DFT results

The (001) surface plane of Bi<sub>2</sub>TlK<sub>2</sub>F<sub>10</sub> (P4/mbm) was studied in r2SCAN (remark: may be polar), where its surface energy γ equals 1.2 J m-2.

Within r2SCAN, the (112) surface plane of MoC (P4<sub>2</sub>mc) is found to have a surface energy γ of 3.5 J m-2.

Within r2SCAN, the (001) surface plane of AlMn<sub>3</sub>NaO<sub>8</sub> (P2<sub>1</sub>) is found to have a surface energy γ of 0.9 J m-2.

Within r2SCAN, the (112) surface plane of Mn<sub>2</sub>LaSiC (Cmcm) is found to have a surface energy γ of 1.2 J m-2.

The (110) surface of Ag2CdGeS4 (Pmn21) was studied in r2SCAN, where its surface energy γ equals 0.3 J m-2.

The (110) surface of Co5Ga8 (P4/mmm) was studied in r2SCAN, where its surface energy γ equals 1.3 J m-2.

The (100) surface of LiMnCoGe (F-43m) was studied in r2SCAN, where its surface energy γ equals 1.5 J m-2.

Within r2SCAN, the (110) surface plane of Co<sub>3</sub>TcV<sub>2</sub>Si<sub>2</sub> (Pn-3m) is found to have a surface energy γ of 2.4 J m-2.